First-principles data

r2SCAN+rVV10 run on bare W(110), reaction Zr(NMe2)4 → C8H23N4Zr* + H* (by C-H scission; Zr(NMe2)4 = tetrakis(dimethylamido)zirconium) at a full inhibitor layer of (dimethylamino)trimethylsilane (bound by SiMe3(NMe2) → SiC5H14N* + ½ H2; 2.0 per nm²), less one molecule per cell,, 1.48 nm² cell (remark: other bonds change too) finished: Bader charge of the reacting W atom at the transition state = 0.25 e, Bader charge of the reacting C atom at the transition state = 0.12 e, Bader charge of the reacting H atom at the transition state = -0.14 e
ωB97M-V//ωB97X-D3(BJ) run on electron-impact ion-pair formation from gas-phase Nb(SH)₂ yielding Nb(SH)⁺ and SH⁻ (remark: not checked against measurements) finished: thermochemical threshold at 0 K = 8.34 eV
DFT (LDA) run on rutile-structured TiO₂ with 2 aluminum substituted for titanium and 1 missing oxygen atom per 16 formula units, lowest arrangement found, (001) film at -2% biaxial strain, space group Fmm2, the ideal rutile cell's axes a ≤ b (remark: not checked against measurements; the rutile cell can't hold a distortion that may lower it; functionals disagree on whether it's polar; undoped rutile TiO2 comes out much too soft; includes local shifts around the defects) finished: mean polar displacement Δ_Ti along a = 0.031 Å, mean Ti polar displacement along the b axis = 0.031 Å, mean Ti polar displacement ⟨uc⟩ = 0.000 Å
HSE06-D3(BJ)//r2SCAN+rVV10 run on amorphous Si3N4 with 4.3 NH2 and 4.3 NH per nm², reaction Ru(tmm)(CO)3 → Ru(tmm)(CO)2* + CO (Ru(tmm)(CO)3 = tricarbonyl(trimethylenemethane)ruthenium) at a full inhibitor layer of methanesulfonic acid (bound by MeSO3H + NH2* → CH3SO3* + NH3; 3.4 per nm²), less one molecule per cell,, 1.16 nm² cell (remark: not checked against measurements; its edge-sharing tetrahedra may be unusually reactive; one patch of a glass that a learned potential made; the slab has a lower form) finished: ΔE, separated reactants → adsorbed products = 0.46 eV, ΔE_rxn (separated reactants → separated products) = 0.66 eV
PBEsol ΔSCF on HSE06 geometries run on SiO2 on the polar faces of 4H-SiC, added C atom (bonded to 1 C at 1.42 Å and 3 Si at 1.80 to 1.94 Å; 3.1 Å into the 4H-SiC from the interface at the Si face (0001) of 4H-SiC) at interstitial C (charge -1; spin moment 1 μB; 3.1 Å into the 4H-SiC from the interface at the Si face (0001) of 4H-SiC) in a stack (remark: atoms' shifts narrowly missed their lab check; one small model of the interface; the mean of any spin-split line) finished: C 1s CLS vs. the mean BE inside defect-free 4H-SiC = -1.04 eV
HISS run on interstitial hydrogen close to the interface between pseudomorphic Al₀.₂₅Ga₀.₇₅N and GaN(0001), 2.5 Å into the Al0.25Ga0.75N from interface 1, the Ga face, (0001), of GaN against Al0.25Ga0.75N, bonded to 1 Ga + 1 N at charge +1, bonded to 1 Al + 2 Ga at charge -1 (remark: one site in one model; one charge is only metastable; its depth differs with its charge; the same calculation in HSE06 missed its lab check) finished: E(+1/0) − EV, with EV of GaN = 4.20 eV
r2SCAN ΔSCF on HSE06 geometries run on Al₀.₂₅Ga₀.₇₅N(0001)–Al₂O₃ interface structure, Ga atom (bonded to 3 N at 1.94 Å; 2.0 Å from the defect's centre; 6.0 Å into the Al0.25Ga0.75N from the interface at the Ga face (0001) of Al0.25Ga0.75N) at an N vacancy (charge +1; 6.1 Å into the Al0.25Ga0.75N from the interface at the N face (000-1) of Al0.25Ga0.75N) in a stack (remark: atoms' shifts narrowly missed their lab check; one small model of the interface; the glass has partly ordered) finished: XPS binding-energy shift of Ga 2p from the same atom's defect-free value = 0.53 eV
ωB97M-V/C-PCM//B3LYP-D4 run on aqueous cleavage of the Ge-O bond of Ge(OH)3-OSiH3 (a cluster model of SiGe's oxide) by HF2⁻ with NH4⁺, with 3 extra water molecules treated explicitly, 1 mol L⁻¹ preassembled etchant, via an associative pathway (remark: this method missed its lab check) finished: complexation free energy at 25 °C (reactant complex minus separated reactants) = 16.3 kJ mol⁻¹, Gibbs free energy of the first transition state (Ge-F bond formation) relative to the separated reactants at 25 °C = 23.0 kJ mol⁻¹, ΔG of the first intermediate (adduct) vs. separated reactants at 25 °C = 3.8 kJ mol⁻¹, G(INT2, adduct) − G(separated reactants) at 25 °C = 17.0 kJ mol⁻¹, Gibbs free energy change from the separated reactants to the product complex at 25 °C = -10.2 kJ mol⁻¹